DFT results

* cubic CrAg$_{3}$Te$_{4}$ [P$\bar{4}$3m, cubic]: PBEsol crystal density 5.817 g/cm³, nearest-neighbor distance averaged over all atoms 2.623 angstrom, lattice parameter a 6.324 angstrom, mean distance d$_{avg}$ of the 4 nearest atoms from the Te site 2.663 angstrom
* monoclinic Y$_{2}$Al$_{3}$Si$_{2}$ [C2/m, monoclinic], -1.2% biaxial strain parallel to (100): LDA average DOS within approximately ±0.2 eV of the Fermi level 0.299 states/eV per atom
* tetragonal VMoCo$_{8}$ [P4/m, tetragonal]: r2SCAN (remark: doubtful) average DOS within approximately ±0.2 eV of the Fermi level 0.702 states/eV per atom, degree of spin polarisation around E$_{F}$ -57.32 %, Hill-averaged shear modulus G$_{H}$ 103.6 GPa, Hill-averaged Young's modulus 264.9 GPa, C$_{11}$ 297.9 GPa, C$_{12}$ 124.9 GPa
* tetragonal BeHgSi$_{2}$As$_{4}$ [I$\bar{4}$, tetragonal]: PBEsol hole effective mass (harmonic mean over directions) 0.160 m0